{"formula": "Bi2OTe2", "sg": "Cmc2_1", "xc": "DFT-PBEsol", "bulk modulus K [GPa]": 35}
{"formula": "K2TlInO4", "sg": "P2/m", "xc": "MACE-MPA-0+D3(BJ) (machine-learned potential)", "bulk modulus K [GPa]": 81}
{"formula": "CaCdO2", "sg": "R-3m", "xc": "PET-OMAD-S (machine-learned potential)", "bulk modulus K [GPa]": 122}
{"formula": "Hf2Cu2Si2AsP", "sg": "P4mm", "xc": "PET-OMat-S (machine-learned potential)", "bulk modulus K [GPa]": 130}
{"formula": "Ti2MoAlN2", "sg": "Imm2", "xc": "DFT-PBEsol", "bulk modulus K [GPa]": 200}
{"formula": "La2Cu2Sn", "sg": "Cmmm", "xc": "PET-OMat-S (machine-learned potential)", "bulk modulus K [GPa]": 58}
{"formula": "AgIn2NiBiSb", "sg": "C2", "xc": "DFT-PBEsol", "bulk modulus K [GPa]": 79}
{"formula": "In4NAs2Bi", "sg": "R3m", "xc": "PET-OMAD-S (machine-learned potential)", "bulk modulus K [GPa]": 53}